Simulation summary

[hybrid DFT (HSE06)] monoclinic HfO2 (P21/c), Ca on Hf's site next to a vacancy of O, charge +1, spin 1/2, on the O site with 3 Hf at a mean 2.08 Å, about C1 symmetry, nucleus: Hf with 7 O at 2.04 to 2.23 Å, 2.23 Å from the atom with the most spin (remark: this charge is never the stable one; the isotropic part lacks core polarization): A_iso(¹⁷⁷Hf) = -17.4 MHz, axial part (A∥ − A_iso)/2 of the ¹⁷⁷Hf hyperfine tensor = -0.59 MHz